DFT results

We ran r2SCAN+rVV10 on one Ga atom on free-standing graphene with a single C vacancy (where it lands, in a periodic sheet of 71 atoms) and found that its E_vac − EF on the atom's side is 4.68 eV.
We ran r²SCAN on a Zn atom (bonded to 4 O; 3.69 Å from the defect) at an O vacancy holding one H (charge +1; as H on metal; the missing O was bonded to 2 Ga and 2 Zn; nearest metals Zn at 1.6 Å, Zn at 1.9 Å, Ga at 3.1 Å, Zn at 3.1 Å and Ga at 3.2 Å) in amorphous GaZnO_x (Ga/Zn = 1/1) (remark: not checked against measurements; a learned potential made the glass; includes a lasting rearrangement of the glass; without the cell's charged background, about 0.2 eV higher per unit of positive charge; with the core hole its sign may differ) and found that its initial-state Zn 1s core-level binding energy shift relative to the Zn average in the defect-free film is -0.32 eV and its Zn 1s binding energy shift in the initial-state approximation, relative to the same atom without the defect is 0.02 eV.
When RuO4 adsorbed on amorphous HfO2 with a surface F density of 6.7 nm⁻² (1.19 nm² cell, gas at 10 Pa) is calculated with transition-state theory on HSE06-D3(BJ)//r2SCAN+rVV10 (remark: not checked against measurements; one patch of a glass that a learned potential made; the slab has a lower form), the lg θeq for molecular adsorption at 250 °C, with no reactions considered is -4.0.
When the reaction Zn(CH3)2(g) → ZnCH3* + CH3* (dissociative adsorption) at the two atoms of one dimer (bare As and bare As) on adsorbate-free c(4×4)β GaAs(001) (the dimer is the middle one of its block, 1.28 nm² cell) is calculated with RPBE//r2SCAN+rVV10 (remark: not checked against measurements; other bonds change too), the E(product) − E(separated reactants) is -0.09 eV.
When gaseous [CuH]2 (name: copper monohydride dimer) is calculated with binary-encounter-Bethe (BEB) theory on Hartree-Fock orbitals with an ωB97M-V threshold (remark: not checked against measurements; its ionization threshold is unsure; Hartree-Fock's electronic state may differ from DFT's), the total electron impact ionisation cross-section at 70 eV is 7.07 Å², the total electron impact ionisation cross-section at 100 eV is 7.32 Å², the total electron impact ionisation cross-section at 200 eV is 6.83 Å², the total electron impact ionisation cross-section at 500 eV is 4.90 Å² and the total electron impact ionisation cross-section at 1000 eV is 3.29 Å².
When hexagonal NaNbO3 with 4H stacking (stress-free) is calculated with HSE06 on r2SCAN+rVV10 geometries (remark: not checked against measurements; functionals give different forms of the 4H hexagonal cell; the 4H hexagonal cell's phonons weren't tested), the total energy referenced to the perovskite polymorph is 467.0 meV per formula unit.
When atomic F adsorbed on amorphous SiO2 with 2.1 OSiMe3 and 2.1 OH per nm² (coverage 0.69 per nm²) is calculated with ωB97M-V//r2SCAN+rVV10 (remark: not checked against measurements; one small patch, and a learned potential made the glass; the surface is metastable, as it has a lower form; at best metastable, as a reacted form is lower in r2SCAN+rVV10; a bond of the surface opens), the Ead (negative values indicate attraction to the surface) is -1.51 eV and the adsorption energy referenced to half a gas-phase F2 molecule is -0.70 eV.
We ran r2SCAN+rVV10 on layer-ordered wurtzite AlN with Y on 8.33% of cation sites, filling one basal plane after the next adjacent one (stress-free, Al44Y4N48 cell) and found that its CN_eff(Al) is 4.0, its mean bond length around Al is 1.902 Å, its CN_eff(Y) is 3.9, its mean bond length around Y is 2.154 Å, its CN_eff(N) is 3.8 and its mean bond length around N is 1.909 Å.
We ran rev-vdW-DF2 with spin-orbit coupling on a pair of identically oriented InSe monolayers stacked as AbbA BccB (under a vertical pressure of 4 GPa, sites lettered from the bottom, anions in capitals) (remark: not checked against measurements) and found that its atom-averaged electrostatic potential of the upper layer minus that of the lower layer is -13.9 mV.
When vacancy-compensated Er-doped Hf0.5Zr0.5O2 (monoclinic, P21/c) with 6.25% Er on cation sites and 1.56% vacancies on O sites (clamped to the polar phase's (001) plane at +2% biaxial strain, in its own lowest orientation, one quasi-random Hf15Zr15Er2O63 cell) is calculated with r2SCAN+rVV10, the CN_eff(Er) is 6.8, the mean bond length around Er is 2.259 Å, the CN_eff(Hf) is 6.6, the mean bond length around Hf is 2.122 Å, the CN_eff(Zr) is 6.6 and the mean bond length around Zr is 2.136 Å.
We ran PBEsol on HSE06 geometries on Sb on Si's site next to interstitial Si in diamond cubic Si (Fd-3m) (charge 0, spin 1/2, about Cs symmetry, nucleus: Si with 4 Si at 2.33 to 2.40 Å, 3.21 Å from the atom with the most spin, mean of 2 alike) and found that its Voronoi spin population of the atom is 0.020 electrons.
When an isolated pair of neutral Rb and Nb atoms (lowest electronic state found, positive if the Nb end is positive) is calculated with scalar-relativistic r2SCAN, the electric dipole moment at an internuclear distance of 2.2 Å is -5.70 D, the electric dipole moment at an internuclear distance of 2.4 Å is -5.73 D, the electric dipole moment at an internuclear distance of 2.6 Å is -5.88 D and the electric dipole moment at an internuclear distance of 2.8 Å is -6.14 D.